Calculated properties

Compound	Space group	Case	Theory	Remark	Result
rhombohedral Cl$_{3}$Cr	-	2D sheet, number of layers: 1	HSE06	-	electron affinity 4.51 eV
O$_{3}$Ti$_{2}$	Immm	-	HISS	doubtful: it relaxed to a cell whose proportions differ from the given one's by over 8%	near-Fermi-level density of states (DOS, window half-width ≈ 0.4 eV) 0.003 states/eV per atom
Co$_{8}$Ta	I4/mmm	-	BEEF-vdW	-	near-Fermi-level density of states (DOS, window half-width ≈ 0.4 eV) 1.145 states/eV per atom; electron spin polarization in an energy window around E$_{F}$ -64.78 %; maximum atom-resolved spin moment 1.429 Bohr magnetons
Ge$_{2}$Ni$_{2}$Yb(100) slab	I4/mmm	4.0-Å-thick slab	PBEsol	-	surface energy σ 1.43 J/m2
GeSi$_{2}$Ti$_{2}$V	Cmmm	$\mathrm{Vac_{Si}}^{0}$, 36-atom supercell	r²SCAN	-	near-Fermi-level density of states (DOS, window half-width ≈ 0.4 eV) 0.643 states/eV per atom
D019 SnTi$_{3}$	-	$\mathrm{Al_{Sn}}$, on 1 of 6 sublattice sites	PET-MAD-S 1.6 (machine-learned potential)	-	energy of substitution 0.08 eV
Ca$_{3}$SrZn$_{2}$(110) slab	P4mm	10.5-Å-thick slab	r²SCAN	doubtful	near-Fermi-level density of states (DOS, window half-width ≈ 0.2 eV) 0.954 states/eV per atom
Mo$_{2}$TaW(010) slab	Immm	4.5-Å-thick slab	r2SCAN+SOC	-	near-Fermi-level density of states (DOS, window half-width ≈ 0.2 eV) 1.228 states/eV per atom
CaPt2AlSi	P4/nmm	(100) surface, 8.3 Å film	r²SCAN	-	calculated band gap 0.00 eV
In$_{3}$Te$_{3}$Y$_{10}$	P$\bar{6}$2m	$\mathrm{In_{Te}}^{0}$, 32-atom supercell, elemental reference states	r²SCAN	-	formation energy E$_{f}$ 1.38 eV
IrSiTi	P31m	-	PBEsol	-	near-Fermi-level density of states (DOS, window half-width ≈ 0.4 eV) 0.660 states/eV per atom
F$_{6}$SrZn$_{2}$	P$\bar{3}$1m	-	HSE06	-	mean atomic volume 14.4 Å3/atom
Pb$_{4}$SSe$_{4}$Sn	R3m	-	HSE06	-	calculated E$_{g}$ (direct) 0.539 eV
AlAs$_{4}$Ga$_{6}$P$_{3}$	Cm	$\mathrm{Cd_{Ga}}$ (site 3 of 6), on 1 of 18 sublattice sites	AM05	doubtful: it includes the strain energy of another functional's geometry	energy of substitution 1.30 eV
As$_{4}$Co$_{3}$La$_{2}$Rh	C222	$\mathrm{Pt_{Co}}$ (5-fold site), on 1 of 9 sublattice sites	r²SCAN	-	near-Fermi-level density of states (DOS, window half-width ≈ 0.4 eV) 0.537 states/eV per atom; electron spin polarization in an energy window around E$_{F}$ -2.12 %; total spin magnetic moment of the cell 3.796 Bohr magnetons; maximum atom-resolved spin moment 1.450 Bohr magnetons
Ca$_{2}$Mg$_{3}$Zn	P6$_{3}$/mmc	$\mathrm{Mg_{Zn}}^{0}$, 36-atom supercell, elemental reference states	PET-MAD-S 1.6 (machine-learned potential)	-	formation energy E$_{f}$ 0.24 eV
Ni$_{4}$S$_{5}$SeSn$_{2}$	Cm	-	PBEsol	-	average distance from Se to its 3 nearest neighbors 2.378 Å; average distance from S to its 3 nearest neighbors 2.245 Å
Pb$_{4}$S$_{3}$Se	P$\bar{1}$	$\mathrm{Br_{Se}}$, on 1 of 4 sublattice sites	HSE06	-	calculated largest E$_{g}$ near the Fermi energy 0.791 eV; calculated energy gap between occupied and unoccupied states 0.000 eV
Ir$_{3}$LaPt$_{2}$	P6/mmm	$\mathrm{V_{La}}^{0}$, 36-atom supercell, elemental reference states	PBEsol	-	formation energy E$_{f}$ 6.79 eV
BiHfMg(100) slab	P4/nmm	8.7-Å-thick slab	r²SCAN	-	near-Fermi-level density of states (DOS, window half-width ≈ 0.2 eV) 0.354 states/eV per atom
Ti6GaSi	P-6m2	neutral Ga-on-Ti antisite (site 1 of 2), 24-atom cell	r2SCAN-L	-	near-Fermi-level density of states (DOS, window half-width ≈ 0.4 eV) 0.964 states/eV per atom
SrScCuTe3	P21/m	(010) surface, 10.5 Å film	HSEsol	-	calculated E$_{g}$ (direct) 1.319 eV
Al$_{3}$Ti$_{2}$Zn(100) slab	Cmmm	7.7-Å-thick slab	r²SCAN	-	vacuum work function 4.20 eV
Hf$_{3}$N$_{8}$TaZr$_{4}$	R$\bar{3}$m	-	r²SCAN	-	unit-cell edge length a 6.407 Å; c-axis length 15.78 Å